DFT results

crystal  symmetry  functional  result
Cr2MoSiO6  P1  r²SCAN+U  site moments (Mo) -1.61 μB
K3La2ThS6  C2/m  r²SCAN+rVV10  formation energy -2.11 eV/atom
Zr6SiTe2  P-62m  DFT-r2SCAN  states at the Fermi level 0.75 per eV per atom
Sr2Au5Al3  Ibam  DFT-r2SCAN  nearest neighbours (Au–Al) 2.54 Å; nearest neighbours (Sr–Au) 3.16 Å
LaYRuCu  F-43m  DFT-r2SCAN  mean Bader charge (La) 1.18 e; mean Bader charge (Y) 1.52 e; mean Bader charge (Ru) -1.77 e; mean Bader charge (Cu) -0.92 e
Ti2Nb6Mo  P-1  DFT-r2SCAN  colour CIELAB (L*) 79; colour CIELAB (a*) 1; colour CIELAB (b*) 1; colour CIELAB (C*) 2
LaRh2ZnSi  P4/nmm  DFT-r2SCAN  volume 17.9 Å³/atom
MnNiIr2  P4/mmm  DFT-r2SCAN  interband ε2 (3 eV) 24; interband ε2 (5 eV) 6.0
Rb2AgInCl6  R-3  r²SCAN+rVV10  field gradient Vzz (In) 0.55 ×10²¹ V/m²; field gradient's asymmetry (In) 0.00; quadrupole coupling size (In) 10.2 MHz; highest NQR line (In) 1.70 MHz; field gradient Vzz (Cl) 13.4 ×10²¹ V/m²; field gradient's asymmetry (Cl) 0.01
CuGe2Se4  P-42m  r²SCAN+rVV10  wavelength (dip in reflectance) 700 nm; reflectance (dip in reflectance) 25 %
C22H18F4I2N2S2  P-1  DFT-HSE06  calculated least direct gap 3.52 eV; calculated band gap with spin-orbit coupling 3.47 eV; calculated least direct gap with spin-orbit coupling 3.47 eV
Mg2Ag3Au2  C2/m  DFT-r2SCAN  states at the Fermi level 0.25 per eV per atom
Cs2Ga2As2O  C2/m  r²SCAN+rVV10  electron density of states mass 0.92 m_e; effective density of conduction states at 300 K 2.2e+19 per cm³; distance to the next conduction band 0.86 eV; hole mass 1.5 m_e; hole density of states mass 5.4 m_e; effective density of valence states at 300 K 3.2e+20 per cm³
Ta4AuC3  P63/mmc  DFT-r2SCAN  bulk modulus 271 GPa
HfTa3B4  Pmm2  DFT-r2SCAN  mean interband ε2 from 800 to 2500 nm 27
LaCuSnSeS2  Cmcm  DFT-r2SCAN  electron density of states mass 2.2 m_e; effective density of conduction states at 300 K 8.1e+19 per cm³; distance to the next conduction band 0.00 eV; hole mass 1.3 m_e; hole density of states mass 1.9 m_e; effective density of valence states at 300 K 6.7e+19 per cm³
SrYAgTe3  P21/m  r²SCAN+rVV10  shear modulus 19.5 GPa; Young's modulus 50.2 GPa; Poisson ratio 0.29; density 5.89 g/cm³; hydrostatic bulk modulus 38.6 GPa; universal anisotropy index 1.2
Ni2MnO2(BO3)  Pbam  r²SCAN+U  hole mass (along c) 3.0 m_e; hole mass (along b) 7.1 m_e
Sc4NiRh2Ga  R-3m  DFT-r2SCAN  colour CIELAB (L*) 64; colour CIELAB (a*) 7; colour CIELAB (b*) 0.00; colour CIELAB (C*) 7
Ba2Cu6As3  P-62m  DFT-r2SCAN  states at the Fermi level per eV per atom of its element (Ba 5d) 0.22; states at the Fermi level per eV per atom of its element (Cu 3d) 0.046; states at the Fermi level per eV per atom of its element (As 4s) 0.003; states at the Fermi level per eV per atom of its element (As 4p) 0.12
ZrNi4Al2  P21/m  DFT-r2SCAN  width of hyperbolic range 0.00 eV; mean interband ε2 from 800 to 2500 nm 38
C4H9CaCl2N3O11  P-1  DFT-HSE06  calculated band gap 4.93 eV
CuAu6Al2  Fmmm  DFT-r2SCAN  interband ε2 (3 eV) 8.2; interband ε2 (5 eV) 4.9
NiPt5  C2/m  DFT-r2SCAN  shear modulus 77.4 GPa; Young's modulus 210 GPa; Poisson ratio 0.36; density 19.4 g/cm³; hydrostatic bulk modulus 248 GPa; universal anisotropy index 0.39
Cm4Si3S12  R3c  DFT-r2SCAN  mean Bader charge (Cm) 1.92 e; mean Bader charge (Si) 2.70 e; mean Bader charge (S) -1.32 e
BaYbCo4O7  Cc  r²SCAN+U  field gradient Vzz (Ba) -4.20 ×10²¹ V/m²; field gradient's asymmetry (Ba) 0.86; quadrupole coupling size (Ba) 24.0 MHz; highest NQR line (Ba) 13.4 MHz
LiMnO4  Cmcm  DFT-r2SCAN  electrons per atom (filled shells, Mn 3d) 4.7; band centre from the valence band top (filled shells, Mn 3d) -4.37 eV; electrons per atom (filled shells, O 2p) 4.6; band centre from the valence band top (filled shells, O 2p) -2.21 eV
Ca3Rh2Zn9  Immm  DFT-r2SCAN  plasma frequency 3.95 eV; rms Fermi velocity 4.92 ×10⁵ m/s; resistivity times mean free path 17.0 ×10⁻¹⁶ Ω m²; lowest plasma frequency 2.81 eV; highest plasma frequency 5.20 eV; resistivity times mean free path along best axis 10.3 ×10⁻¹⁶ Ω m²
C9H10AgNO3  P21  r²SCAN+rVV10  electron mass (at 22° from a) 3.9 m_e; electron mass (along b) 4.7 m_e; electron mass (at 11° from [101]) 5.5 m_e
LaIrPdGa2  P4/nmm  DFT-r2SCAN  states at Fermi level with spin-orbit coupling 0.72 per eV per atom
CaPdPtIn  F-43m  DFT-r2SCAN  formation energy -0.73 eV/atom
Zr2Zn2InAl  P-6m2  DFT-r2SCAN  shear modulus 70.5 GPa; Young's modulus 174 GPa; Poisson ratio 0.24; density 6.82 g/cm³; hydrostatic bulk modulus 110 GPa; universal anisotropy index 0.24